r2SCAN meta-GGA run on ZnLa3O4 (No. 215) (remark: doubtful: the cell and its end members may not have kept one structure) finished: excess enthalpy over a mechanical mixture of F-43m ZnO and F-43m LaO = -124.5 meV/atom